Simulation summary

compound & case & theory & remark & result \\
\hline
reaction Ru(hfac)2(CO)2* → Ru(hfac)2(CO)* + CO* on Ru(0001) precovered with 3.8 CO per nm² & 1.59 nm² cell, hfac: hexafluoroacetylacetonate & harmonic transition-state theory on r²SCAN+rVV10//rev-vdW-DF2 & the same calculation in rev-vdW-DF2 missed its lab check on clean surfaces' barriers; may be too fast, as any rise to the separated fragments isn't counted & log10(k$_{f}$/s⁻¹) at 200 °C 11.5; log10(k$_{f}$/s⁻¹) at 300 °C 11.8; log10(k$_{f}$/s⁻¹) at 400 °C 12.0 \\
BH$_{3}$* → BH$_{2}$* + H* on Rh(211) already carrying 5.6 × 10¹⁴ Cl adatoms/cm² & cell cross-section 1.07 nm^2 & harmonic transition-state theory on r²SCAN+rVV10//rev-vdW-DF2 & the same calculation in rev-vdW-DF2 missed its lab check on clean surfaces' barriers; the slab's lower magnetic state isn't used & log10(k$_{f}$/s⁻¹) at 200 °C 10.6; log10(k$_{f}$/s⁻¹) at 300 °C 11.2; log10(k$_{f}$/s⁻¹) at 400 °C 11.5; base-10 logarithm of the per-site reverse rate constant in s⁻¹ at 300 °C and unit coverages 6.6 \\
the reaction chd* → cyclo[CH2CHCHCHCHCH]* + H* on Ir(111) precovered with 3.1 acac per nm² & 1.61 nm² cell, acac: acetylacetonate, chd: 1,3-cyclohexadiene & harmonic transition-state theory on rev-vdW-DF2 & this method missed its lab check on clean surfaces' barriers; the layer has a lower arrangement that the search missed; the layer rearranges into a higher form than its reference, and a lower one may exist; the search may have missed a lower arrangement of the layer; may be too fast, as any rise to the separated fragments isn't counted & log10(k$_{f}$/s⁻¹) at 200 °C 1.2; log10(k$_{f}$/s⁻¹) at 300 °C 2.7; log10(k$_{f}$/s⁻¹) at 400 °C 3.7; log10 of the unblocked reaction probability per gas-surface encounter at 300 °C (no blocking by the layer) -10.1 \\
reaction Al(N(CH3)2)3* → Al(N(CH3)2)2* + N(CH3)2* on Al/Ni-terminated NiAl(110) precovered with 1.2 iPr-dad per nm² & 1.64 nm² cell, iPr-dad: 1,4-diisopropyl-1,4-diazabutadiene & harmonic transition-state theory on r²SCAN+rVV10//rev-vdW-DF2 & the same calculation in rev-vdW-DF2 missed its lab check on clean surfaces' barriers; may be too fast, as any rise to the separated fragments isn't counted & log10(k$_{f}$/s⁻¹) at 200 °C 3.1; log10(k$_{f}$/s⁻¹) at 300 °C 4.8; log10(k$_{f}$/s⁻¹) at 400 °C 6.1 \\